Compound, System, Method, Remark, Result
bare Cu(100), "ordered monolayer of the phosphonic acid C10H6F17O3P (R-PO(OH)2 → RPO3H* + ½ H2, R = 1H,1H,2H,2H-perfluorodecyl), 2.25 molecules per nm², 1 per cell", rev-vdW-DF2, this kind of calculation missed its lab check; such changes were mostly too negative, work function change upon coating -0.57 eV
polar orthorhombic (Pca21) Hf0.5Zr0.5O2 with Y on 6.25% of the cation sites and compensating vacancies on 1.56% of the O sites, "clamped to the polar phase's (111) plane at +2% biaxial strain, in its own lowest orientation, one quasi-random Hf15Zr15Y2O63 cell", r²SCAN+rVV10, not checked against measurements, energy relative to the polar orthorhombic Pca2_1 film 0.0 meV per formula unit
2nd intermediate in Si-O cleavage with H₂F₃⁻(aq) as the etching species and the Si(OH)₃-OSiH₃ cluster standing in for SiO₂, "3 further explicit waters, etchant at 1 mol/L, associative path; at this point: adduct", ωB97M-V/SMD//B3LYP-D4, -, Si-O WBO (bond to leaving group) 0.53; partial charge on the central Si from IAO population analysis 1.91 e; leaving-oxygen IAO charge -1.01 e; Wiberg bond index of the newly formed Si–F bond 0.47
EtOH adsorbed on bare RuO2(110), "coverage 0.85 per nm², intact", rev-vdW-DF2, the same calculation in r2SCAN+rVV10 missed its lab check, E_ads (negative for stable adsorption) -1.71 eV
inward diffusion of C at the Al/Ni-terminated NiAl(110) surface, "1.4 C atoms/nm², from its most stable site up to 2.15 Å deep to that 2.15 to 4.3 Å deep", r²SCAN+rVV10 + harmonic transition-state theory on rescaled rev-vdW-DF2 geometries and vibrations, "not checked against measurements; a whole plane shifted sideways, so it may depend on the slab's size", log₁₀[k(200 °C)/s⁻¹] 2.0; log₁₀[k(300 °C)/s⁻¹] 3.9; log₁₀[k(400 °C)/s⁻¹] 5.3
cubic indium sesquioxide, "In vacancy, C2-symmetric In site, charge -3, no free-carrier scattering, 1e20 defects/cm³, 300 K, relaxation-time approximation", HSE06 (partly with r²SCAN force constants) + T-matrix and Boltzmann transport, the same calculation in r2SCAN missed its lab check on dopants that give free carriers; the defect's scattering is probably a little low; the change in the bonds probably reaches beyond the atoms calculated; a lower structure may have been missed; this charge state may not be the stable one, phonon frequency at 50% thermal conductivity accumulation 1.2 THz; Λ_ph at 50% cumulative κ_ph 140 nm
the gas-phase ligand exchange ZrCl4 + SiH3N(CH3)2 → Zr(N(CH3)2)Cl3 + SiH3Cl, -, transition-state theory with Eckart tunneling on ωB97M-V//ωB97X-D3(BJ), not checked against measurements, "log10 rate constant (cm3 molecule-1 s-1, 100 °C, high-P limit) -18.9; log10 rate constant (cm3 molecule-1 s-1, 200 °C, high-P limit) -18.1; log10 rate constant (cm3 molecule-1 s-1, 300 °C, high-P limit) -17.6; log10 rate constant (cm3 molecule-1 s-1, 400 °C, high-P limit) -17.2"
α-cristobalite SiO₂(101) surface with 4.9 single silanol groups per nm², "Si atom (in C8H11O2Si; bonded to 2 O and C, and to O of the surface) of the adsorbed product of the step O-H* + SiPh(OMe)3 → O-SiPh(OMe)2* + MeOH, coverage 0.61 per nm²", r²SCAN ΔSCF on r²SCAN+rVV10 geometries, not checked against measurements; the product may have lower forms, core-level Si 2p3/2 binding-energy shift (relative to Si bonded to 3 O and C in gaseous SiPh(OMe)3) 0.76 eV; initial-state part of the Si 2p3/2 shift (relative to Si bonded to 3 O and C in gaseous SiPh(OMe)3) 1.38 eV; final-state (screening) part of the Si 2p3/2 shift (relative to Si bonded to 3 O and C in gaseous SiPh(OMe)3) -0.62 eV
an O vacancy in amorphous Ga-Zn oxide (Ga:Zn = 1:2), 156-atom sample no. 3, r²SCAN + transition-state theory, a learned potential made the glass; not checked against measurements; corrected for the glass's own relaxation, "log₁₀ D_q (cm² s⁻¹), q = +2, at 100 °C -17.8; log₁₀ D_q (cm² s⁻¹), q = +2, at 200 °C -14.3; log₁₀ D_q (cm² s⁻¹), q = +2, at 300 °C -12.1; log₁₀ D_q (cm² s⁻¹), q = +2, at 400 °C -10.5"
gas-phase reaction cyclo[C(CH2CH3)(SiH3)CHCHCHCH] → cyclo[C(CHCH3)CHCHCHCH] + SiH4, -, optB88-vdW//PBE0-D3(BJ), not checked against measurements, ΔH_rxn at 298 K 83.5 kJ/mol
N-doped rutile TiO₂ (2 N on O sites and 1 O vacancy per 16 formula units), "lowest arrangement found, stress-free, space group Cm, the ideal rutile cell's axes a ≤ b, single domain at 0 K and fixed strain", r²SCAN+rVV10 with PBEsol's Born charges and ε∞, "this method missed its lab check; the cell is polar, so this may be a frozen ferroelectric's response; undoped rutile TiO2 comes out much too soft", mean static relative permittivity 226; static k-value in the a direction 129; static dielectric constant along b 129; total (ionic + electronic) dielectric constant in the c direction 421
"Ge-substituted GaN (P63mc, N-site dopant fraction 1.39%, dopant density 6.1×10²⁰ cm⁻³)", "periodic array of neutral dopants, at the undoped r2SCAN lattice, no spin-orbit coupling", LAK on r²SCAN geometries, not checked against measurements, fraction of the conduction band edge state on germanium 0.5 %; CBM exchange splitting ΔE_ex (minority − majority) 0.008 eV